Task: estimate the r²SCAN result for MoPt2-type Pt₂W.
Answer: density ρ 20.95 g/cm^3, signed distance to the hull of all other phases (positive above) -75 meV atom⁻¹, E_coh 6.79 eV atom⁻¹ and N(EF) 0.55 per eV per atom

Q: What does r2SCAN+rVV10 give for Ti₂CO [R3̄m, no. 166]?
A: The density ρ is 5.15 g/cm^3, the E_coh is 7.00 eV atom⁻¹ and the N(EF) is 0.443 per eV per atom.

Task: estimate the r²SCAN result for Zn₄NaAsTe₃ [P6₃mc, no. 186].
Answer: density ρ 5.34 g/cm^3, signed distance to the hull of all other phases (positive above) 33 meV atom⁻¹ and E_coh 2.38 eV atom⁻¹

Task: estimate the r²SCAN result for ZnGaON [P3m1].
Answer: density ρ 5.93 g/cm^3, signed distance to the hull of all other phases (positive above) -9 meV atom⁻¹ and E_coh 4.14 eV atom⁻¹

Q: What does r²SCAN give for AcI [Fm3̄m, no. 225]?
A: The density ρ is 7.83 g/cm^3, the signed distance to the hull of all other phases (positive above) is 321 meV atom⁻¹, the E_coh is 3.31 eV atom⁻¹ and the N(EF) is 0.80 per eV per atom.

Task: estimate the PBEsol result for Nb₄BaO₅F [P4/mmm, no. 123].
Answer: density ρ 7.03 g/cm^3 and N(EF) 0.21 per eV per atom

Q: What does r²SCAN give for PtGe2O6 [P-31m]?
A: The density ρ is 8.31 g/cm^3, the signed distance to the hull of all other phases (positive above) is 77 meV atom⁻¹ and the E_coh is 4.73 eV atom⁻¹.

Task: estimate the vdW-DF-cx result for RhLiH [P4/mmm, no. 123].
Answer: density ρ 6.31 g/cm^3 and N(EF) 0.716 per eV per atom

Q: What does r²SCAN give for delafossite ScAgO₂ [R3̄m, no. 166]?
A: The density ρ is 5.57 g/cm^3, the signed distance to the hull of all other phases (positive above) is -32 meV atom⁻¹ and the E_coh is 5.64 eV atom⁻¹.

Q: What does r²SCAN give for YNbB4 [Pbam]?
A: The density ρ is 5.65 g/cm^3, the signed distance to the hull of all other phases (positive above) is 118 meV atom⁻¹, the E_coh is 6.56 eV atom⁻¹ and the N(EF) is 0.14 per eV per atom.

Task: estimate the optB86b-vdW result for ZnTl₂Se₂S₂ [C2, no. 5].
Answer: density ρ 6.27 g/cm^3

Q: What does r2SCAN+rVV10 give for PdYb [P2₁3, no. 198]?
A: The density ρ is 11.09 g/cm^3, the signed distance to the hull of all other phases (positive above) is 138 meV atom⁻¹, the E_coh is 4.04 eV atom⁻¹ and the N(EF) is 1.93 per eV per atom.

Task: estimate the r²SCAN result for Ni₁₂La₂P₅ [P2₁/m, no. 11].
Answer: density ρ 7.60 g/cm^3, signed distance to the hull of all other phases (positive above) 0 meV atom⁻¹, E_coh 4.96 eV atom⁻¹ and N(EF) 0.67 per eV per atom

Task: estimate the r²SCAN result for Zn₄NaP₃ [R3̄m, no. 166].
Answer: density ρ 4.25 g/cm^3, signed distance to the hull of all other phases (positive above) -12 meV atom⁻¹ and E_coh 2.53 eV atom⁻¹

Q: What does r²SCAN give for TaCeN₃ [P4mm, no. 99]?
A: The density ρ is 8.52 g/cm^3 and the E_coh is 6.71 eV atom⁻¹.

Task: estimate the PBEsol result for Co₄Y₄La [P3̄m1, no. 164].
Answer: density ρ 5.81 g/cm^3 and N(EF) 1.19 per eV per atom